the second transition state in the aqueous cleavage of the Si-H bond of SiH2(NH2)-H (a cluster model of hydrogen-rich nitride or polysilazane) by OH⁻ (3 further explicit waters, etchant at 1 mol/L, associative path; at this point: H transfer) was studied in ωB97M-V/SMD//B3LYP-D4, where its Wiberg bond order (WBO) of the silicon–hydrogen bond to the leaving group equals 0.85, its central Si atomic charge (IAO) equals 1.01 e and its intrinsic atomic orbital (IAO) charge of the departing hydrogen equals -0.25 e.